Calculated properties

Compound  Space group  System  Method  Remark  Result  experiment
Ga3BP2Sb2  Cm  +3% shear strain between [100] and [010]  r²SCAN  -  computed band gap Eg 0.00 eV  -
K2Zn2STeSe  #8  -  MACE-MPA-0 (machine-learned potential)  -  bulk modulus B 21 GPa  -
AgSn2Se3  #12  C2/m-ordered  SCAN+rVV10  doubtful: it includes the strain energy of another functional's geometry  heat of formation -0.29 eV atom⁻¹  -
Mn2Fe2CoNi3  #69  -  PET-OMat-S (machine-learned potential)  -  Voigt-Reuss-Hill Poisson ratio ν_VRH 0.227; longitudinal sound speed in the polycrystalline material 5.211 km/s; polycrystalline shear wave velocity 3.098 km/s; elastic Debye temperature θD 459.9 K  -
ordered PbMg3Se2Te1.5S0.5  #42  -  PBEsol+D3(BJ)  doubtful  hole effective mass (harmonic mean over directions) 1.915 m₀  -
FrTlMnF5  #47  -  r²SCAN  -  hole effective mass (harmonic mean over directions) 2.691 m₀; isotropic shear modulus μ (Hill approximation) 11.93 GPa; E_VRH 31.00 GPa; max. atomic spin moment ms 3.410 μ_B; Voigt-Reuss-Hill Poisson ratio ν_VRH 0.299; longitudinal sound speed in the polycrystalline material 2.681 km/s  -
hexagonal delafossite YCuO2  -  -4.5% (0001) biaxial strain, out-of-plane dimension fixed  evGW0@r²SCAN  -  computed band gap Eg 4.03 eV  unstrained YCuO2 (phase not stated): optical gap = 3.5 eV
Hf2Zr6ON  #225  -  r²SCAN  -  computed band gap Eg 0.00 eV  -
Mg2ScWO6  #146  R3 ordering, 100% unlike pairs  PET-OMat-S (machine-learned potential)  -  cell volume per atom 11.3 Å3/atom  -
ordered Si2Se2.5S0.5  #12  -  r²SCAN  -  density of states within about 0.2 eV of the Fermi energy 0.234 states/eV per atom  -
Pt5Zn3  #65  -  GGA-PBEsol  -  cell volume per atom 14.3 Å3/atom  -
Nb5Ru  #123  -  SCAN+rVV10  doubtful: it includes the strain energy of another functional's geometry  heat of formation -0.17 eV atom⁻¹  -
Mg3Y3Au2Cu  P-62m  +2.4% biaxial strain in the (11-20) plane  GGA-PBEsol  -  cell volume per atom 22.1 Å3/atom  -
SrLaVO4  #107  -  GGA-PBEsol  -  cell volume per atom 13.1 Å3/atom  -
InAl5AsSb5  #156  -  OFR2  -  cell volume per atom 28.9 Å3/atom  -
TiNAt  Pmmn  on the lattice of HfNAt  PET-MAD-S 1.6+D3(BJ) (machine-learned potential)  -  isotropic shear modulus μ (Hill approximation) 18.88 GPa; E_VRH 38.97 GPa; Voigt-Reuss-Hill Poisson ratio ν_VRH 0.032  -
As4GeS8  #216  -  GGA-PBEsol  doubtful: two programs disagree under PBEsol  average electron effective mass 0.33 m₀  -
LuAu2  #191  -  r²SCAN+D4  -  density of states within about 0.2 eV of the Fermi energy 0.577 states/eV per atom; Fermi-surface average of vF 6.142 10⁵ m/s  -
Ba2C3  #58  -  revTPSS  -  heat of formation -0.16 eV atom⁻¹  -
Y3Ir  Cmcm  -  r²SCAN  -  density ρ 7.006 g/cm³; mean nearest-neighbour distance 2.872 Å; lattice parameter a 3.899 Å; lattice constant b 12.22 Å; c 9.128 Å; avg. NN distance at the Ir site (6 neighbors) 2.884 Å  -
Ga2Al2B3P7  #160  -  r²SCAN  -  cell volume per atom 16.5 Å3/atom  -
NbRu3O8  #12  at 10 GPa  WC  -  density of states within about 0.4 eV of the Fermi energy 0.665 states/eV per atom  -
Mn3FeAl4  #123  -  PET-OMat-S (machine-learned potential)  doubtful: it relaxed to a cell whose proportions differ from the given one's by over 8%  isotropic shear modulus μ (Hill approximation) 75.71 GPa; E_VRH 192.8 GPa; elastic modulus C11 275.4 GPa; elastic modulus C12 81.72 GPa; elastic modulus C13 116.0 GPa; elastic modulus C33 145.1 GPa  -
Cd2La3YO8  #38  -  TASK  doubtful  hole effective mass (harmonic mean over directions) 0.780 m₀  -
HfTa3SiC2  Cmcm  on the lattice of HfZr3SiC2  HSE  -  computed band gap Eg 0.00 eV  -
Sc2Ti2BiSb  #63  -  r²SCAN+SOC  doubtful: it includes the strain energy of another functional's geometry  heat of formation -0.63 eV atom⁻¹  -
Sr2Mg2ZnAu3Ga4  #8  -  LDA  doubtful: it includes the strain energy of another functional's geometry  heat of formation -0.56 eV atom⁻¹  -
Fe3Co3Pt2  #69  -  r²SCAN  doubtful: it relaxed to a cell whose proportions differ from the given one's by over 8%  cell volume per atom 12.7 Å3/atom  -
In6AlP3As4  #160  at 3 GPa  r²SCAN  -  lattice parameter a 3.849 Å; c 67.34 Å; density ρ 6.391 g/cm³; mean nearest-neighbour distance 2.715 Å; shortest center-to-vertex distance in the As coordination polyhedron 2.772 Å; distance from As to its farthest first-shell neighbor 2.812 Å  -
ScPd2Co  P4/mmm  -  GGA-PBEsol  -  magnetic moment 0.40 μB per atom  -
RuCo8  #139  -  r²SCAN  -  density ρ 9.330 g/cm³; mean nearest-neighbour distance 2.460 Å; lattice parameter a 7.557 Å; c 3.569 Å; avg. NN distance at the Ru site (12 neighbors) 2.556 Å  -
Ba2SeH2  I4/mmm  -1.6% uniaxial strain along [100]  PET-MAD-S 1.6 (machine-learned potential)  -  E_strain 1.575 meV atom⁻¹; σ (uniaxial, tension positive) -1.305 GPa  -